Relaxed structures from a DFT study of interstitial O near the interface of Al2O3 on Si(001)

They can include metastable forms and reference structures, such as a clean host or a free molecule. Learned potentials proposed many of the starting structures, and made any amorphous part.

A periodic cell (Al54H4O94Si104, charge -1, net moment 1 μB), relaxed in r2SCAN:
256
Lattice="10.8885 0 0 0 10.8885 0 0.0498 0.3116 31.9149" pbc="T T T"
O 9.769 1.651 0.005
O 1.478 4.243 0.056
O 4.034 7.1 0.099
Si 6.059 10.44 0.403
Si 8.393 2.563 0.502
Si 0.26 5.293 0.527
Si 5.096 5.919 0.514
Si 7.762 8.748 0.617
Si 10.72 0.402 0.666
Si 2.587 3.179 0.693
Si 3.055 8.287 0.679
Si 6.88 1.339 1.805
Si 1.4 6.979 1.781
Si 6.808 6.971 1.818
Si 1.446 1.536 1.943
Si 9.574 4.155 1.854
Si 4.355 9.697 1.946
Si 9.501 9.685 1.882
Si 4.104 4.351 1.989
Si 5.524 2.835 3.128
Si 8.213 5.583 3.138
Si 2.869 0.148 3.203
Si 0.043 8.306 3.163
Si 8.207 0.137 3.327
Si 0.015 2.846 3.302
Si 2.707 5.675 3.303
Si 5.555 8.281 3.344
Si 6.863 4.214 4.522
Si 9.562 6.95 4.545
Si 1.433 9.673 4.526
Si 4.164 1.536 4.579
Si 1.382 4.248 4.625
Si 9.57 1.497 4.663
Si 4.114 6.973 4.652
Si 6.887 9.645 4.691
Si 0.078 0.12 5.944
Si 2.774 2.874 5.948
Si 5.495 5.562 5.926
Si 5.491 0.157 5.978
Si 8.197 2.888 5.963
Si 0.018 5.607 5.964
Si 2.752 8.34 5.97
Si 8.25 8.28 5.999
Si 1.412 1.497 7.313
Si 6.851 1.52 7.338
Si 4.135 4.228 7.305
Si 9.554 4.242 7.331
Si 6.846 6.92 7.318
Si 1.398 6.965 7.324
Si 4.111 9.686 7.334
Si 9.613 9.665 7.325
Si 2.748 0.14 8.705
Si 8.235 0.142 8.678
Si 0.029 2.855 8.676
Si 5.477 2.882 8.689
Si 2.775 5.588 8.668
Si 8.199 5.585 8.71
Si 0.054 8.32 8.706
Si 5.48 8.299 8.676
Si 4.115 1.511 10.026
Si 1.397 4.226 10.013
Si 9.559 6.977 10.043
Si 6.862 9.663 10.021
Si 9.566 1.501 10.078
Si 6.84 4.224 10.067
Si 4.128 6.935 10.057
Si 1.391 9.67 10.089
Si 5.511 0.167 11.357
Si 2.732 2.846 11.385
Si 8.173 2.852 11.446
Si 0.036 5.602 11.365
Si 2.755 8.282 11.428
Si 8.2 8.317 11.436
Si 0.018 0.131 11.477
Si 5.515 5.602 11.451
Si 4.132 4.173 12.704
Si 9.541 4.284 12.713
Si 4.174 9.681 12.673
Si 1.393 1.514 12.805
Si 6.812 1.474 12.825
Si 1.366 6.918 12.782
Si 6.888 6.962 12.848
Si 9.504 9.677 12.851
Si 10.836 2.93 14.082
Si 2.784 5.502 14.053
Si 5.512 8.418 14.123
Si 2.839 10.981 14.069
Si 5.42 2.844 14.171
Si 8.262 5.569 14.231
Si 10.858 8.257 14.174
Si 8.13 0.143 14.284
Si 4.127 6.965 15.268
Si 1.421 4.158 15.426
Si 1.402 9.671 15.361
Si 9.472 1.652 15.521
Si 6.809 4.185 15.501
Si 4.073 1.458 15.568
Si 9.581 6.933 15.695
Si 6.749 9.69 15.726
Si 0.401 0.568 16.457
Si 2.132 2.232 16.646
Si 5.668 5.881 16.643
Si 2.63 8.132 16.642
Si 0.474 5.775 16.836
Si 5.578 0.444 17.133
Si 7.923 2.747 17.059
O 1.537 6.997 17.138
Si 7.954 8.103 17.062
O 6.853 6.887 17.204
O 6.943 1.401 17.498
H 0.034 0.201 17.844
H 4.903 5.305 17.762
O 3.544 8.738 17.799
O 2.252 2.284 18.278
O 0.34 5.029 18.27
O 8.269 3.442 18.429
O 8.481 8.764 18.418
O 5.17 0.368 18.74
O 1.457 10.04 19.286
Al 1.62 0.854 19.39
Al 0.986 3.651 19.355
Al 7.004 0.912 19.473
O 5.493 7.689 19.459
Al 3.766 8.248 19.458
O 8.755 0.623 19.616
O 0.314 2.043 19.63
O 2.444 4.67 19.586
O 5.228 4.832 19.738
O 7.872 5.687 19.851
Al 1.162 6.056 19.896
Al 6.185 6.186 20.036
O 2.251 7.488 20.001
Al 8.604 9.649 19.988
O 6.557 2.394 20.224
Al 7.687 3.836 20.225
O 10.678 7.2 20.158
Al 0.841 8.806 20.409
O 6.865 10.185 20.354
Al 4.44 11.054 20.461
O 2.905 1.019 20.576
Al 9.813 1.626 20.648
Al 3.83 4.457 20.619
O 0.323 4.684 20.721
O 4.281 9.357 20.735
Al 9.073 6.675 20.757
O 10.14 9.62 20.817
O 9.168 3.217 21.018
Al 6.027 8.65 21.032
O 8.052 8.144 21.133
O 4.14 3.068 21.648
O 5.928 6.816 21.703
O 5.218 0.782 21.913
O 6.805 4.216 21.926
O 10.687 0.914 21.979
Al 5.908 2.6 22.003
O 3.295 5.519 22.041
Al 2.913 1.859 22.15
Al 10.203 4.326 22.162
O 1.343 9.212 22.151
O 8.996 5.698 22.252
O 1.559 3.006 22.443
Al 10.548 10.042 22.563
O 7.388 1.718 22.672
Al 4.581 6.495 22.763
O 6.25 9.166 22.789
Al 6.686 10.968 22.893
Al 2.072 4.599 23.009
Al 8.185 8.489 22.975
Al 7.272 5.494 23.134
O 0.591 5.504 23.162
O 9.979 8.278 23.198
O 8.41 10.275 23.231
O 3.962 8.012 23.308
O 2.271 0.792 23.391
Al 0.474 1.734 23.509
O 10.017 3.029 23.488
Al 2.403 8.823 23.471
Al 8.308 2.659 23.836
O 5.488 5.575 23.935
O 5.403 2.761 23.99
Al 10.896 6.983 23.992
O 7.646 7.136 24.001
O 10.72 10.905 24.219
Al 4.997 9.189 24.331
O 3.01 4.115 24.416
O 7.947 4.322 24.429
O 5.71 10.853 24.471
O 1.458 7.839 24.608
Al 4.763 4.217 24.696
O 3.202 9.71 24.879
Al 9.1 10.771 24.943
Al 5.17 1.459 25.135
O 8.108 1.479 25.141
Al 2.198 0.456 25.174
O 1.104 2.056 25.302
O 10.242 6.23 25.448
O 3.523 1.601 25.738
Al 8.889 5.115 25.68
Al 7.431 7.746 25.698
O 5.731 8.301 25.701
O 8.441 9.237 25.692
Al 2.352 3.179 25.869
Al 2.031 8.483 26.222
O 1.351 10.236 26.434
O 4.502 4.339 26.484
O 1.867 4.931 26.532
O 7.725 6.132 26.485
O 5.964 2.017 26.607
O 9.362 0.366 26.758
O 3.511 7.43 26.8
Al 7.629 1.387 26.906
O 9.927 4.25 26.852
Al 0.318 5.764 26.975
Al 3.395 5.696 27.071
O 0.901 7.508 27.267
Al 5.193 8.091 27.446
Al 8.402 9.724 27.483
Al 0.114 10.883 27.597
Al 4.78 2.82 27.664
O 2.724 2.882 27.743
O 7.383 8.28 27.751
Al 9.781 2.979 28.022
O 7.126 10.932 28.012
O 8.077 2.626 28.1
Al 7.688 6.589 28.214
O 5.724 6.556 28.314
O 10.012 9.539 28.304
O 10.787 1.595 28.426
O 4.76 9.424 28.408
O 9.562 6.788 28.546
O 4.434 1.331 28.743
O 0.598 5.157 28.739
Al 10.812 8.018 28.666
Al 2.685 1.453 28.88
O 5.665 3.742 28.941
Al 1.992 4.137 28.927
O 3.38 5.248 28.857
O 1.777 10.867 28.897
Al 5.57 10.804 28.988
O 7.998 5.192 29.318
Al 5.073 5.361 29.4
Al 7.36 3.569 29.453
Al 9.863 5.343 29.64
O 9.942 3.489 29.751
O 1.762 2.65 29.976
O 0.777 8.37 30.088
Al 0.064 2.055 30.188
Al 1.45 9.898 30.327
O 5.862 10.947 30.742
O 0.405 0.376 31.038
O 7.561 3.099 31.107
O 5.523 5.519 31.05
O 10.283 5.992 31.198
H 8.266 8.66 31.168
O 2.669 9.711 31.525
H 3.505 2.875 31.576

A periodic cell (Al54H4O94Si104), relaxed in r2SCAN:
256
Lattice="10.8885 0 0 0 10.8885 0 0.0498 0.3116 31.9149" pbc="T T T"
O 1.496 4.243 0.032
O 4.047 7.093 0.081
Si 6.071 10.432 0.384
Si 8.4 2.557 0.483
Si 0.274 5.286 0.507
Si 5.107 5.91 0.495
Si 10.729 0.395 0.648
Si 7.776 8.739 0.59
Si 2.602 3.172 0.664
Si 3.068 8.281 0.655
Si 6.895 1.327 1.787
Si 9.591 4.144 1.833
Si 1.416 6.97 1.758
Si 6.824 6.961 1.792
Si 1.462 1.528 1.917
Si 4.37 9.686 1.925
Si 9.513 9.673 1.859
Si 4.117 4.34 1.969
Si 5.54 2.824 3.106
Si 8.229 5.573 3.114
Si 0.059 8.296 3.14
Si 2.885 0.138 3.179
Si 8.223 0.124 3.306
Si 0.034 2.835 3.281
Si 2.72 5.666 3.282
Si 5.572 8.268 3.322
Si 6.882 4.201 4.495
Si 9.58 6.937 4.518
Si 1.452 9.66 4.499
Si 4.182 1.522 4.553
Si 9.59 1.483 4.638
Si 1.4 4.235 4.601
Si 4.132 6.959 4.627
Si 6.904 9.63 4.667
Si 0.098 0.104 5.922
Si 2.795 2.858 5.926
Si 8.217 2.874 5.94
Si 5.516 5.545 5.904
Si 0.036 5.594 5.943
Si 2.771 8.327 5.948
Si 5.509 0.143 5.956
Si 8.27 8.265 5.977
Si 1.435 1.479 7.285
Si 6.874 1.504 7.311
Si 4.159 4.209 7.279
Si 9.575 4.226 7.306
Si 1.418 6.949 7.298
Si 6.869 6.902 7.29
Si 9.635 9.647 7.299
Si 4.132 9.671 7.309
Si 2.798 5.567 8.644
Si 2.769 0.122 8.686
Si 8.258 0.126 8.654
Si 0.056 2.837 8.651
Si 5.503 2.864 8.672
Si 8.219 5.569 8.691
Si 0.076 8.301 8.689
Si 5.504 8.281 8.651
Si 4.139 1.491 10.001
Si 9.596 1.482 10.044
Si 1.425 4.204 9.987
Si 6.866 4.206 10.048
Si 4.154 6.913 10.023
Si 9.583 6.955 10.021
Si 6.888 9.643 9.99
Si 1.416 9.649 10.068
Si 5.534 0.141 11.334
Si 0.066 5.578 11.345
Si 2.759 2.824 11.372
Si 8.215 2.835 11.424
Si 5.532 5.584 11.435
Si 2.783 8.251 11.404
Si 8.222 8.299 11.418
Si 0.043 0.115 11.457
Si 4.206 9.64 12.64
Si 4.15 4.159 12.689
Si 9.587 4.259 12.698
Si 1.42 1.489 12.786
Si 6.848 1.454 12.777
Si 1.398 6.885 12.761
Si 6.907 6.942 12.823
Si 9.529 9.663 12.822
Si 2.868 10.935 14.04
Si 5.47 2.831 14.133
Si 10.883 2.911 14.095
Si 2.797 5.468 14.073
Si 10.891 8.238 14.143
Si 5.53 8.391 14.123
Si 8.293 5.55 14.204
Si 8.146 11.014 14.257
Si 4.153 6.928 15.269
Si 1.429 9.637 15.342
Si 4.131 1.425 15.478
Si 9.488 1.623 15.487
Si 1.464 4.114 15.478
Si 6.855 4.167 15.472
Si 9.607 6.926 15.646
Si 6.767 9.687 15.704
Si 0.395 0.521 16.435
Si 2.194 2.105 16.621
Si 5.714 5.855 16.638
Si 2.649 8.099 16.652
Si 0.465 5.765 16.843
Si 7.967 2.73 17.047
Si 7.988 8.1 17.045
Si 5.595 0.457 17.137
O 1.554 6.963 17.149
O 6.895 6.881 17.16
O 6.96 1.412 17.471
H 4.994 5.258 17.776
O 3.569 8.711 17.795
H 0.029 11.032 17.817
O 2.564 1.885 18.167
O 0.216 5.079 18.285
O 8.352 3.431 18.402
O 8.523 8.763 18.389
O 5.206 0.368 18.741
Al 1.708 0.842 19.35
O 1.456 10.039 19.266
Al 7.025 0.906 19.484
O 0.391 2.068 19.541
Al 0.693 3.781 19.494
O 5.544 7.673 19.454
Al 3.817 8.229 19.456
O 8.785 0.63 19.575
O 2.289 4.587 19.611
O 5.092 4.897 19.726
O 7.875 5.661 19.842
Al 1.157 6.138 19.899
O 2.291 7.494 20.005
Al 8.63 9.638 19.97
Al 6.176 6.145 20.063
O 10.68 7.289 20.12
O 6.594 2.422 20.186
Al 7.758 3.82 20.226
O 6.912 10.171 20.327
Al 0.843 8.853 20.415
Al 4.443 11.053 20.467
O 2.899 0.981 20.627
Al 9.878 1.592 20.601
Al 3.729 4.442 20.609
O 4.323 9.351 20.718
O 0.178 4.886 20.768
Al 9.103 6.652 20.75
O 10.146 9.668 20.826
O 9.266 3.207 20.971
Al 6.072 8.643 21.015
O 8.078 8.129 21.119
O 4.124 3.067 21.634
O 5.942 6.808 21.714
O 5.289 0.788 21.862
O 6.818 4.223 21.888
O 10.73 0.938 21.966
Al 5.913 2.609 21.975
O 3.251 5.532 22.033
Al 2.846 1.913 22.131
Al 10.192 4.353 22.242
O 1.349 9.235 22.156
O 8.968 5.703 22.267
O 1.499 3.085 22.375
Al 10.544 10.065 22.571
O 7.409 1.741 22.652
Al 4.566 6.492 22.744
O 6.273 9.172 22.77
Al 6.712 10.982 22.877
Al 2.053 4.631 23.037
Al 8.19 8.492 22.968
Al 7.252 5.512 23.124
O 0.565 5.51 23.22
O 9.985 8.29 23.198
O 8.429 10.285 23.216
O 3.965 8.013 23.295
O 2.24 0.88 23.4
Al 0.455 1.746 23.531
O 9.993 3.031 23.512
Al 2.406 8.819 23.47
Al 8.283 2.666 23.857
O 5.469 5.566 23.912
O 5.41 2.763 23.973
Al 10.883 7.008 24.025
O 7.637 7.147 24.001
O 10.711 10.93 24.216
Al 5.002 9.2 24.309
O 3.004 4.092 24.402
O 7.928 4.335 24.425
O 5.715 10.864 24.441
O 1.461 7.848 24.615
Al 4.757 4.21 24.688
O 3.206 9.748 24.83
Al 9.092 10.778 24.945
Al 5.168 1.462 25.121
O 8.087 1.472 25.14
Al 2.2 0.473 25.169
O 1.088 2.072 25.321
O 10.215 6.257 25.469
O 3.523 1.612 25.737
Al 8.869 5.127 25.683
Al 7.421 7.756 25.697
O 5.722 8.318 25.692
O 8.435 9.245 25.684
Al 2.344 3.189 25.877
Al 2.018 8.483 26.235
O 1.355 10.238 26.42
O 4.487 4.343 26.473
O 1.857 4.946 26.511
O 7.7 6.137 26.484
O 5.957 2.022 26.597
O 9.361 0.372 26.753
O 9.915 4.256 26.845
O 3.502 7.44 26.791
Al 7.618 1.389 26.906
Al 0.306 5.766 26.978
Al 3.383 5.704 27.065
O 0.895 7.51 27.275
Al 5.184 8.099 27.437
Al 8.4 9.729 27.478
Al 0.115 10.886 27.59
Al 4.77 2.821 27.653
O 2.715 2.891 27.744
O 7.379 8.286 27.742
Al 9.777 2.979 28.012
O 7.12 10.934 28.006
O 8.073 2.628 28.094
Al 7.677 6.594 28.211
O 5.714 6.566 28.309
O 10.011 9.542 28.298
O 10.789 1.599 28.417
O 4.748 9.43 28.4
O 9.555 6.788 28.542
O 4.428 1.334 28.735
O 0.593 5.153 28.733
Al 10.801 8.02 28.669
Al 2.679 1.454 28.872
O 5.658 3.744 28.926
Al 1.989 4.138 28.938
O 3.371 5.255 28.851
O 1.775 10.865 28.881
Al 5.563 10.807 28.976
O 7.989 5.194 29.313
Al 7.351 3.571 29.444
Al 5.067 5.362 29.386
Al 9.853 5.34 29.632
O 9.937 3.488 29.744
O 1.76 2.646 29.978
O 0.77 8.369 30.092
Al 0.06 2.053 30.176
Al 1.455 9.894 30.313
O 5.864 10.947 30.729
O 0.41 0.37 31.023
O 5.529 5.504 31.036
O 7.558 3.095 31.098
H 8.283 8.651 31.143
O 10.285 5.987 31.19
O 2.68 9.709 31.507
H 3.528 2.872 31.552
O 9.825 1.955 31.907

A periodic cell (Al54H4O94Si104), relaxed in r2SCAN:
256
Lattice="10.8885 0 0 0 10.8885 0 0.0498 0.3116 31.9149" pbc="T T T"
O 1.36 4.245 0.114
O 3.931 7.181 0.165
O 9.46 1.661 0.261
Si 5.972 10.464 0.448
Si 0.134 5.298 0.488
Si 5.02 6.006 0.531
Si 7.693 8.789 0.646
Si 10.58 0.546 0.651
Si 8.232 2.674 0.702
Si 2.494 3.205 0.715
Si 2.919 8.336 0.737
Si 1.276 6.985 1.812
Si 6.718 1.382 1.903
Si 6.726 7.036 1.862
Si 9.453 9.735 1.867
Si 1.343 1.591 1.973
Si 9.492 4.237 1.961
Si 4.028 4.394 1.982
Si 4.249 9.749 1.994
Si 2.759 0.199 3.232
Si 5.402 2.891 3.186
Si 8.116 5.658 3.199
Si 10.837 8.349 3.182
Si 8.136 0.176 3.33
Si 2.624 5.706 3.307
Si 10.841 2.912 3.353
Si 5.458 8.331 3.377
Si 1.357 9.693 4.55
Si 4.068 1.568 4.62
Si 6.787 4.247 4.558
Si 9.492 6.997 4.588
Si 9.5 1.527 4.679
Si 1.335 4.281 4.668
Si 4.04 6.994 4.67
Si 6.83 9.679 4.708
Si 5.425 0.193 5.989
Si 10.894 0.153 5.96
Si 2.702 2.907 5.996
Si 8.132 2.92 5.981
Si 5.423 5.596 5.954
Si 10.846 5.647 5.986
Si 8.176 8.322 6.031
Si 2.683 8.367 5.986
Si 1.359 1.506 7.334
Si 6.809 1.531 7.348
Si 4.092 4.242 7.331
Si 9.514 4.253 7.341
Si 6.796 6.934 7.338
Si 1.355 6.979 7.344
Si 4.072 9.695 7.339
Si 9.564 9.684 7.345
Si 2.707 0.154 8.711
Si 8.188 0.16 8.695
Si 5.436 2.897 8.7
Si 10.871 2.871 8.692
Si 2.731 5.606 8.688
Si 8.158 5.602 8.716
Si 5.438 8.319 8.69
Si 10.898 8.339 8.715
Si 4.097 1.506 10.028
Si 1.373 4.222 10.023
Si 9.537 6.974 10.044
Si 6.838 9.661 10.033
Si 9.543 1.498 10.086
Si 6.823 4.216 10.066
Si 4.11 6.934 10.064
Si 1.372 9.667 10.09
Si 5.491 0.171 11.366
Si 2.716 2.846 11.387
Si 8.149 2.849 11.447
Si 5.502 5.602 11.448
Si 10.9 5.605 11.367
Si 2.736 8.287 11.427
Si 8.182 8.314 11.44
Si 10.889 0.13 11.476
Si 4.146 4.15 12.695
Si 9.527 4.268 12.705
Si 4.17 9.668 12.671
Si 1.392 1.496 12.797
Si 6.811 1.463 12.83
Si 1.363 6.908 12.771
Si 6.889 6.941 12.847
Si 9.502 9.663 12.846
Si 2.795 5.495 14.022
Si 10.829 2.916 14.06
Si 5.518 8.408 14.111
Si 2.839 10.972 14.066
Si 5.428 2.836 14.18
Si 8.255 5.544 14.233
Si 10.861 8.248 14.163
Si 8.131 11.016 14.279
Si 4.146 6.941 15.243
Si 1.44 4.135 15.369
Si 1.412 9.654 15.353
Si 9.486 1.629 15.509
Si 6.819 4.159 15.532
Si 4.094 1.434 15.565
Si 9.6 6.902 15.668
Si 6.763 9.663 15.718
Si 0.419 0.553 16.442
Si 2.146 2.221 16.603
Si 5.676 5.875 16.644
Si 2.663 8.121 16.61
Si 0.52 5.76 16.775
Si 7.989 8.072 17.028
Si 5.595 0.409 17.131
Si 7.954 2.698 17.064
O 1.563 6.991 17.101
O 6.872 6.868 17.207
O 6.971 1.355 17.502
H 0.057 0.219 17.84
H 4.893 5.337 17.769
O 3.611 8.705 17.752
O 2.242 2.294 18.244
O 0.453 4.978 18.191
O 8.563 8.722 18.367
O 8.326 3.344 18.456
O 5.185 0.342 18.734
O 1.533 9.992 19.224
Al 1.655 0.807 19.346
Al 1.084 3.586 19.281
Al 3.809 8.218 19.414
Al 7.056 0.838 19.458
O 5.514 7.611 19.457
O 8.816 0.571 19.605
O 0.362 2.002 19.648
O 2.533 4.627 19.57
O 5.413 4.698 19.769
O 7.948 5.601 19.82
Al 1.222 6.003 19.795
O 2.311 7.432 19.935
Al 8.683 9.589 19.942
Al 6.278 6.138 19.985
O 10.748 7.163 20.052
Al 7.688 3.761 20.184
O 6.622 2.284 20.285
Al 0.916 8.741 20.332
O 6.929 10.094 20.259
O 2.937 0.995 20.534
Al 4.473 11.024 20.454
Al 9.866 1.563 20.644
Al 3.936 4.397 20.576
O 0.316 4.634 20.574
Al 9.17 6.601 20.681
O 4.329 9.322 20.687
O 10.234 9.585 20.768
Al 6.074 8.619 20.981
O 9.117 3.095 21.146
O 8.145 8.082 21.06
O 4.204 2.997 21.597
O 6.073 6.706 21.679
O 5.3 0.697 21.904
O 10.703 0.875 22.008
O 6.976 4.054 22.006
O 3.439 5.464 21.988
Al 2.894 1.884 22.081
Al 5.911 2.479 22.068
O 1.449 9.152 22.074
Al 10.488 4.417 22.165
O 9.139 5.659 22.182
O 1.622 3.098 22.367
Al 10.714 9.972 22.496
Al 4.693 6.446 22.723
O 6.27 9.127 22.721
O 7.425 1.641 22.873
Al 8.279 8.404 22.881
Al 6.735 10.897 22.935
Al 8.389 3.083 23.027
Al 2.228 4.624 23.011
O 0.772 5.582 23.038
Al 7.323 5.531 23.12
O 10.066 8.23 23.155
O 8.437 10.175 23.208
O 2.239 0.841 23.305
O 4.018 7.927 23.255
O 10.15 3.107 23.406
Al 2.454 8.706 23.422
Al 0.49 1.742 23.509
O 5.352 2.711 23.945
O 5.56 5.527 23.901
O 7.677 7.117 23.895
Al 10.908 6.899 24.027
O 10.844 10.75 24.203
O 8.046 4.362 24.252
Al 5.039 9.141 24.271
O 3.06 4.156 24.474
O 5.783 10.804 24.489
O 1.482 7.803 24.598
Al 4.853 4.195 24.715
O 3.25 9.711 24.709
Al 9.245 10.338 24.809
Al 2.249 0.412 25.063
Al 5.19 1.415 25.118
O 1.125 2.031 25.26
O 10.319 5.946 25.382
O 3.533 1.54 25.638
Al 7.499 7.573 25.624
O 5.797 8.239 25.601
O 8.727 8.866 25.638
Al 2.402 3.113 25.85
Al 8.878 4.694 25.816
O 8.579 0.374 26.125
Al 2.057 8.454 26.206
O 8.63 2.935 26.349
O 7.772 6.006 26.442
O 1.522 10.247 26.426
O 4.638 4.405 26.476
O 5.969 2.052 26.562
O 1.911 4.897 26.707
O 3.531 7.463 26.734
Al 3.519 5.737 27.049
Al 0.337 5.845 27.016
Al 7.612 1.576 27.053
O 0.82 7.613 27.21
Al 8.262 9.788 27.25
O 9.957 4.632 27.366
Al 5.32 8.148 27.398
O 2.902 2.888 27.643
O 7.311 8.286 27.597
Al 0.422 10.929 27.643
Al 4.878 2.906 27.69
Al 9.517 3.026 27.925
O 9.986 9.781 27.936
O 7.107 10.931 28.061
O 10.709 1.637 28.151
Al 7.693 6.576 28.151
O 5.741 6.582 28.265
O 4.765 9.448 28.364
Al 10.651 8.209 28.533
O 7.984 2.381 28.645
O 9.443 6.98 28.615
Al 1.998 4.301 28.706
O 4.537 1.376 28.765
O 3.45 5.312 28.81
Al 2.822 1.572 28.861
O 0.737 5.474 28.895
O 1.782 11.041 28.94
O 5.662 3.806 29.021
Al 5.599 10.803 29.004
O 7.997 5.198 29.287
Al 5.097 5.44 29.401
Al 9.896 5.377 29.5
O 10.014 3.508 29.725
Al 7.325 3.625 29.657
O 1.812 2.78 29.78
Al 0.163 2.135 29.872
O 0.509 8.691 29.98
Al 1.328 10.086 30.379
O 5.754 10.927 30.796
O 0.303 0.642 30.995
O 5.484 5.68 31.055
O 10.158 5.98 31.176
H 8.154 8.688 31.191
O 7.414 3.421 31.371
H 3.364 2.866 31.581
O 2.472 9.764 31.61
